With r²SCAN, we obtain for a neutral vacancy on the tantalum sublattice (next to 4 Mo, 4 Ta and 6 W) in Ta2W3Mo3 in Pmm2 (32-atom host supercell) a mean outward shift of the defect site's first shell of neighbours of -0.029 Å and a largest shift of a host atom of 0.077 Å. With HSE06, we obtain for Tl2NiBr4 in P4/mmm a lattice constant a of 7.492 Å, a lattice constant c of 4.442 Å, a density of 5.243 g/cm³, a mean distance to the nearest neighbour of 2.665 Å and a mean distance from Ni to its 4 nearest neighbours of 2.343 Å. With PBEsol, we obtain for CuFe4Pd2Ni in P4/mmm a lattice constant a of 2.590 Å, a lattice constant c of 14.48 Å, a density of 9.547 g/cm³, a mean distance to the nearest neighbour of 2.528 Å and a mean distance from Cu to its 12 nearest neighbours of 2.551 Å. Calculations on a (110)-oriented Y4RuCu3 surface in P4/mmm (t_film = 7.2 Å) with LDA yield a density of states within about 0.2 eV of the Fermi level of 0.835 states/eV per atom. Calculations on the (11-20) surface of MgBeSe2 in P3m1 (5.8 Å film) with PBE0@PBE yield a calculated smallest direct gap of 4.590 eV. Calculations on a 2D sheet of VS2 in Cmce (4 monolayers) with PBEsol+DMFT yield a largest lasting moment of a d shell in the paramagnet of 0.476 μB, a largest instantaneous moment of a d shell of 1.806 μB and a mass enhancement of the quasiparticles of 1.469. With PBEsol, we obtain for Zn3CdS4 in Pm a mean electron effective mass of 0.16 m_e. With r²SCAN, we obtain for Sr2TaNO3 in Cmcm a volume of 14.8 Å³/atom. With HSE12s, we obtain for a (11-20)-oriented Co2AgCu surface in R3m (t_film = 3.9 Å) (remark: doubtful: it includes the strain energy of another functional's geometry) a surface energy of 1.06 J/m2. Calculations on a (100)-oriented PdZrAs2 surface in P4/nmm (t_film = 3.9 Å) with r²SCAN yield a calculated band gap of 0.00 eV. Calculations on the (110) surface of Fe2CoPt2Ni in P4mm (5.6 Å film) with PBEsol (remark: doubtful) yield a spin polarisation near the Fermi level of -61.27 %. Calculations on a neutral vacancy on the sulfur sublattice (site 1 of 3) in Ba2VS4 in P21/m (28-atom host supercell) with HSE06 yield a density of states within about 0.4 eV of the Fermi level of 0.022 states/eV per atom, a spin polarisation near the Fermi level of 99.88 %, a net spin moment of the cell of 6 μB and a largest spin moment on one atom of 1.693 μB. With PET-OMAD-S (machine-learned potential), we obtain for selenium replacing sulfur (site 5 of 6) in ZrNbSnS6 in P3m1 (1 in every 24 substituted) (remark: doubtful: it includes the strain energy of another functional's geometry) a substitution energy of 0.27 eV. Calculations on a (11-20)-oriented B4PAs2Sb surface in R3m (t_film = 6.8 Å) with PBEsol yield a surface energy of 1.46 J/m2. Calculations on WCoGe in P-62m with MACE-MPA-0 (machine-learned potential) yield a formation energy of 0.01 eV/atom. Calculations on Ti2NbGe in P21/m with r²SCAN yield a formation energy of -0.40 eV/atom. Calculations on a (10-10)-oriented NiAs-type AlP surface (t_film = 12.4 Å) with PBEsol yield a density of states within about 0.2 eV of the Fermi level of 0.232 states/eV per atom. Calculations on a neutral vacancy on the nickel sublattice (next to 4 Ni and 8 Pt) in NiPt in C2/m (32-atom host supercell) with r²SCAN yield a density of states within about 0.4 eV of the Fermi level of 1.042 states/eV per atom, a spin polarisation near the Fermi level of -48.32 %, a net spin moment of the cell of 18.11 μB and a largest spin moment on one atom of 1.058 μB. Calculations on a (100)-oriented MgIn2Ga2 surface in P4/mbm (t_film = 7.2 Å) with r²SCAN (remark: doubtful) yield a density of states within about 0.2 eV of the Fermi level of 0.346 states/eV per atom. Calculations on Na4NpO5 in I4/m with HISS yield a largest spin moment on one atom of 0.961 μB. With optB88-vdW, we obtain for a (100)-oriented PtNi3 surface in I4/mmm (t_film = 7.2 Å) a net magnetic moment of 0.60 μB/atom. With HSE06, we obtain for a (101)-oriented NbRu5Al4 surface in P4/mmm (t_film = 8.9 Å) a calculated band gap of 0.00 eV. Calculations on the (11-20) surface of HgZn4STe4 in R3m (8.5 Å film) with HISS+SOC yield an ionization energy of 5.83 eV. With r²SCAN+SOC, we obtain for phosphorus replacing tellurium in Zr6RuTe2 in P31m (1 in every 6 substituted) (remark: doubtful: it includes the strain energy of another functional's geometry) a substitution energy of -0.93 eV.